Formula	Space group	Method	Magnetic moment per atom [μ_B/atom]
Y3Sb5O12	P4mm, tetragonal	r2SCAN	0.00
In2BiSb	I-42d, tetragonal	r2SCAN+rVV10	0.00
TaPt4	I4/m, tetragonal	r2SCAN	0.00
Pd5AuSn2	Immm, orthorhombic	r2SCAN	0.00